Computed values

crystal, system, theory, remark, result
non-crystalline InGaZnO4 formed by cooling at 3 kelvin per picosecond, "O atom (bonded to 1 In, 1 Ga and 1 Zn; 3.31 Å from the defect) at an O vacancy (charge 0; the missing O was bonded to 2 In, 1 Ga and 1 Zn; nearest metals Zn at 1.5 Å, In at 1.9 Å, Ga at 2.1 Å, In at 3.0 Å and Ga at 3.6 Å)", HSE06 on r2SCAN geometries, such values missed their lab check; a learned potential made the glass; includes a lasting rearrangement of the glass, quadrupole coupling C_Q of ¹⁷O 4.69 MHz
"5-atom Ag cluster on the bare, p(2×2)-reconstructed Ge(100) surface with buckled dimers", lowest-energy 3D or upright configuration, r2SCAN+rVV10, may include a change of the surface itself; an atom lies within the surface, shortest Ag-Ag distance within the cluster 2.67 Å; shortest distance to a surface Ge atom 2.58 Å; net Bader charge on the cluster 0.41 e; net Hirshfeld spin moment on the cluster 0.0 μB; adhesion energy against the free cluster frozen in this shape (positive if bound) 6.48 eV